First-principles data

Calculations on Ta2HfS4Te2 (P3m1) with r²SCAN+D3(BJ) yield a V/N of 22.3 Å³ per atom.

Calculations on CoNi$_2$In$_3$ (No. 164) with AM05 yield a V/N of 14.8 Å³ per atom.